DFT results

rock-salt CHf (Fm-3m), +2% isotropic strain within the (111) plane by HISS+SOC => volume 12.8 Å³/atom
S3Se5Sn3Zr (P3m1) by rVV10 (remark: without LO-TO splitting) => top optical phonon 298 cm-1
Co3NiCu8 (P-3m1) by PBEsol => volume 11.0 Å³/atom
hexagonal La2O3 (P-3m1), -1% uniaxial strain along [1-100] by r2SCAN => lattice constant a 3.908 Å, lattice constant c 6.136 Å, density 6.614 g/cm³, mean distance to the nearest neighbour 2.424 Å, shortest distance from O to its first shell of neighbours 2.360 Å, longest distance from O to its first shell of neighbours 2.743 Å; vs lab value: unstrained La2O3 (La2O3 type (D5_2), P-3m1): a = 3.93, c = 6.11 Å; unstrained La2O3 (hexagonal, P-3m1): density = 6.51 g/cm³ (X-ray)
La-Rh-Pd-Au compound LaRhPdAu (Pmmm) by PET-OMAD-S (machine-learned potential) (remark: without LO-TO splitting) => top optical phonon 145 cm-1
ordered Mg0.5Hg0.5SiP2 (I-4) by PBEsol => volume 20.8 Å³/atom
cesium gallium sulfide CsGaS2 (R-3m) by r2SCAN => density 4.621 g/cm³, mean distance to the nearest neighbour 2.748 Å, lattice constant a 3.741 Å, lattice constant c 23.73 Å, mean distance from the Ga site to its 6 nearest neighbours 2.524 Å
roquesite (CuInS2), -1% isotropic strain within the (100) plane by B3LYP => computed band gap 1.43 eV; vs lab value: unstrained CuInS2 (chalcopyrite, I-42d): band gap = 1.5 eV
In3AlSe6 (R3), +0.75% biaxial strain in the (0001) plane by SevenNet-0 (machine-learned potential) (remark: without LO-TO splitting) => top optical phonon 238 cm-1
CrRu2Pb (R-3m) by PBEsol => net moment 0.00 μB/atom
BGaP2 (R3m) by PBEsol+D3 (remark: doubtful: it includes the strain energy of another functional's geometry) => energy of formation -0.19 eV/atom
Ca4TeSeF4 (Cmmm) by PET-MAD-S 1.6+D3(BJ) (machine-learned potential) => energy of formation -3.41 eV/atom